DFT results

glaserite-type K1.5Na0.5SeO4 [P-3m1], ε_[1-100] = +1.5%, uniaxial by r2SCAN => theoretical band gap 4.68 eV
InPt6As [P4/mmm] by TPSS (remark: doubtful: it includes the strain energy of another functional's geometry) => formation energy per atom -0.20 eV atom⁻¹